formula; space group; case; theory; remark; result; experiment
Nb2TiB4(110) surface; Immm, #71; -; r²SCAN; -; workfunction 4.10 eV; -
LuThRh8B8; P-4m2; -; r²SCAN; -; magnetic moment per atom 0.00 μB per atom; -
cubic zinc selenide; -; -; a fit to the RPA's screening (on r2SCAN's bands); -; inverse screening length 1.23 Å⁻¹; -
Cu4Ca3Ge4; Immm, #71; -; r2SCAN+rVV10, harmonic; -; "lowest Γ-point optical phonon frequency (r2SCAN, negative if imaginary) 61 cm-1; highest zone-centre mode frequency from r²SCAN, neglecting LO–TO splitting 263 cm-1; r2SCAN frequency of the softest cell-doubling mode (imaginary shown as negative) 34 cm-1; phonon ω_min (r2SCAN, negative if imaginary, else 0) 0 cm-1; highest phonon frequency calculated with r2SCAN 263 cm-1; ⟨ω_ph⟩ (r2SCAN) 156 cm-1"; -
Mn3O4; I41/amd; -; r2SCAN+U+rVV10; -; "theoretical density 4.85 g/cm³; energy relative to the most stable decomposition products -50 meV/atom"; density 4.84 g/cm³ (hausmannite (alpha))
GaAlP2; P-4m2; (100) surface; band alignment (HSE06, as a correction to r2SCAN+rVV10); -; "CBM energy above the H⁺/H₂ level at pH 7 (HSE06) 0.29 eV; OER driving force of photogenerated holes at pH 7 from HSE06 0.70 eV; minimum HSE06 band-edge margin of the lowest-energy surface for straddling the water redox potentials at neutral pH 0.29 eV"; -
PdMg16Sr7O24; Fmm2, #42; -; PBE0; -; cell volume per atom 12.3 Å³ per atom; -
La16CdNi7Ir8O48; P-1; -; r2SCAN+U; -; bulk modulus B_0 170 GPa; -
Bi2Hg; P-3m1, #164; -; HSE; -; theoretical bandgap 0.00 eV; -
ZnCd2Te2Se; Imm2, #44; elements: metals; r2SCAN+rVV10; -; formation energy of the most stable exchange antisite pair -0.07 eV; -
YbLiSb(210) surface; Pnma, #62; -; r²SCAN; on (210), C next to Li and Yb, H to Sb; E_FS(CH4 dissociation, adjacent fragments, r²SCAN) 0.86 eV; -
ScAuO2; P63/mmc, #194; -; r2SCAN+U+rVV10; -; bulk modulus B_0 155 GPa; -
MoTi15S32; R-3m, #166; -; r2SCANh; the magnetic order is undecided; magnetic moment per atom 0.04 μB per atom; -
Pd7Sr2; R-3m, #166; -; r²SCAN; the magnetic order is undecided; "maximum local magnetic moment 0.13 μB; saturation magnetization 0.03 T; energy by which FM order is favored over the best competing order 2 meV per magnetic atom"; -
Zn3(AsO4)2; P21/c; -; r²SCAN; -; high-frequency dielectric constant ε_∞ (r2SCAN) 3.20; -
Ti7MgLa10O30; P3, #143; -; r²SCAN; -; magnetic moment per atom 0.00 μB per atom; -
OsCa4N4(-112) surface; P-1, #2; -; r²SCAN; -; specific surface energy 0.80 J m⁻²; -
Zr2HfN4; Cmc21, #36; -; r²SCAN; -; bulk modulus B_0 240 GPa; -
AgCdAlTe3; Cc; -; r2SCAN+rVV10; -; E_f -0.42 eV/atom; -
Ge3Te4; R-3m, #166; -; r2SCAN+D4; -; cell volume per atom 27.4 Å³ per atom; -
SnTa16C8As7; P-6m2, #187; -; r²SCAN; -; "modulus of elasticity in shear 130 GPa; Young's modulus E 327 GPa"; -
BaZnO2; P3121; neutral O vacancy; r2SCAN with the RPA's correction; -; formation energy of a neutral vacancy of the highest-electronegativity element, including the random phase approximation correction 4.80 eV; -
Sr3Li4Ge2N6; C2/m, #12; -; derived from a search for surface states (r2SCAN); -; semi-local surface gap normalised to the bulk value, E_g,surf/E_g,bulk 67 %; -
La3RhO6; R-3; (21-34) surface; r²SCAN; -; IP 2.96 eV; -
FeNa2KO3; Pnma, #62; -; r2SCAN+U; -; "crystal elongation from the Wulff construction 1.27; flatness of the equilibrium crystal shape 1.077; percentage of total facet area from the dominant form in the equilibrium morphology 30 %; mean specific surface energy of the Wulff polyhedron 0.79 J m⁻²; nanoparticle formation energy (size 5 nm) -1.606 eV/atom; sphericity of the Wulff shape 0.93"; -
MoSc3Zn4Ag8F28(011) surface; Pm, #6; -; r²SCAN; -; specific surface energy 0.50 J m⁻²; -
Ru2ZrY; P4/mmm, #123; -; r2SCAN+rVV10; -; bulk modulus B_0 157 GPa; -
Cd32AsTe31; P-43m, #215; no spin; r2SCAN+rVV10; -; "theoretical density 5.76 g/cm³; cohesive energy per atom 2.40 eV/atom; density of states at the Fermi energy 0.196 per eV per atom"; -
Hf14ZrOsO32; P1; -; r²SCAN; -; bulk modulus B_0 218 GPa; -
Ru16Si15Sb; Fm-3m, #225; -; r²SCAN; -; magnetic moment per atom 0.00 μB per atom; -
Ga2MgSiN4; Pmn21, #31; -; r²SCAN; -; theoretical bandgap 3.60 eV; -
Hf6CoGa2; P-62m; -; GGA-PBEsol; -; cell volume per atom 18.6 Å³ per atom; -